First-principles data

Ta3CSe3 (R-3), sheet, 1 layer / vdW-DF3-opt2 / formation energy -0.68 eV/atom
Ta4WC5 (I4/mmm), (001) surface, 11.0 Å film / PBEsol / density of states within about 0.2 eV of the Fermi level 0.352 states/eV per atom
Ag<sub>2</sub>Cu (Fmmm, #69), (001) face, thickness t = 16.4 Å / PBEsol / density of states within about 0.2 eV of the Fermi level 0.279 states/eV per atom
Co<sub>4</sub>CuAgSn<sub>8</sub> (C2/m, #12) / MACE-MPA-0 (machine-learned potential) / formation energy -0.04 eV/atom
ordered Mg<sub>3</sub>Si<sub>1.5</sub>Ge<sub>0.5</sub> (Amm2, #38) / r2SCAN / density of states within about 0.4 eV of the Fermi level 0.262 states/eV per atom / energy of mixing from Mg3Si2 and Mg3Ge2 in the P4/mbm structure 1.673 meV/atom
NiCu4Al2 (R3m), (11-20) surface, 4.0 Å film / HSE06 / work function 4.41 eV
HfTaVC2 (R3m), neutral Hf vacancy, 35-atom cell / LDA / density of states within about 0.4 eV of the Fermi level 0.491 states/eV per atom
In<sub>6</sub>P<sub>4</sub>AsSb (C2, #5), neutral vacant P site (Va<sub>P</sub>) (site 2 of 4), pure-element reservoirs, 36-atom supercell / LDA (remark: doubtful: it includes the strain energy of another functional's geometry) / formation energy 2.55 eV
CoPd<sub>3</sub> (P4/mmm, #123), (110) face, thickness t = 7.6 Å / HSE12s (remark: doubtful: it includes the strain energy of another functional's geometry) / surface energy 1.47 J/m2
La<sub>6</sub>CuSe<sub>5</sub> (C2/m, #12), neutral vacant La site (Va<sub>La</sub>) (site 2 of 2), 36 atoms/cell / WC / density of states within about 0.4 eV of the Fermi level 0.657 states/eV per atom
Mg<sub>7</sub>In (P-6m2, #187) / PET-OMAD-S (machine-learned potential) / shear modulus (Hill average) 17.63 GPa / Young's modulus (Hill average) 45.66 GPa / elastic constant C11 62.39 GPa / elastic constant C12 26.51 GPa / elastic constant C13 23.44 GPa / elastic constant C33 63.00 GPa
Sc<sub>5</sub>Ti<sub>3</sub>N<sub>8</sub> (R-3m, #166), neutral vacant N site (Va<sub>N</sub>) (next to 3 Sc and 3 Ti), pure-element reservoirs, 32-atom supercell / r2SCAN+D3(BJ) / formation energy 4.12 eV
Ba3Cu3Si2 (R-3m), neutral Ba-on-Cu antisite, 32-atom cell / r2SCAN / mean outward shift of the defect site's first shell of neighbours 0.593 Å / largest shift of a host atom 0.608 Å
L12 CrNi<sub>3</sub>, neutral antisite Cr on the Ni sublattice (Cr<sub>Ni</sub>), Cr-rich case, periodic cell with 32 atoms / SevenNet-0 (machine-learned potential) / formation energy 0.17 eV
Pt<sub>2</sub>PdNi<sub>4</sub> (R3m, #160), (11-20) face, thickness t = 5.3 Å / r2SCAN+rVV10 / net magnetic moment 0.67 μB/atom
Sc<sub>3</sub>In<sub>2</sub>GaN<sub>6</sub> (Amm2, #38), neutral vacant N site (Va<sub>N</sub>) (site 1 of 6), 24 atoms/cell / HSE06 / calculated widest gap near the Fermi level 0.782 eV / calculated gap between filled and empty levels 0.000 eV